Simulation summary

## Mn5B3 (I4/mcm)
r2SCAN results
magnetic-moment-induced volume change ΔV/V: 7.43 %
degree of lattice deformation between the magnetic and nonmagnetic structures: 1.50 %